1. hexagonal GdCsS$_{2}$ (P6$_{3}$/mmc, #194): PBEsol largest local magnetic moment (spin contribution) 6.892 μ_B
2. cubic ZnRuBa$_{2}$O$_{6}$ (Fm-3m, #225), uniaxial strain ε = +1% along [111]: HSE06 (remark: not the ground state; doubtful: the cells may be in different spin or electronic states, so their differences needn't come from the stated change) largest local magnetic moment (spin contribution) 1.268 μ_B, uniaxial stress σ (positive in tension) 1.603 GPa
3. NaLaVO4 (P4/nmm): HSE06 (remark: not the ground state) largest local magnetic moment (spin contribution) 0.970 μ_B
4. monoclinic GaPV$_{2}$O$_{8}$ (C2/m, #12), keeping the AlGaV$_{2}$O$_{8}$ lattice: HSE06 largest local magnetic moment (spin contribution) 0.754 μ_B
5. rhombohedral FeLa$_{2}$KO$_{6}$ (R-3, #148): r2SCAN largest local magnetic moment (spin contribution) 2.427 μ_B
6. rhombohedral MoTe$_{3}$S$_{8}$ (R-3m, #166): HISS largest local magnetic moment (spin contribution) 1.868 μ_B
7. tetragonal AgCd$_{2}$Fe (P4/mmm, #123): HSE06 (remark: doubtful: the cells may differ in a second way, such as a distortion that only some of them made, so their differences needn't come from the stated change) largest local magnetic moment (spin contribution) 3.360 μ_B
8. Cu2CoSnS4 (I-42m): HSE06 (remark: not the ground state) largest local magnetic moment (spin contribution) 2.565 μ_B